Computed values

formula  system  theory  remark  SD of E_f over sites next to voids (q = 0) [eV]  SD of E_f over sites next to voids (q = -1) [eV]  SD of E_f over sites next to voids (q = -2) [eV]
molecular O₂ at an interstitial site in a-In-Ga-O (In:Ga atomic ratio 3:1)  Fermi level at the conduction band minimum, against O2 gas  DFT-HSE06  a learned potential made the glass; not checked against measurements, and a related check on crystals missed; without dispersion  0.24  0.31  0.24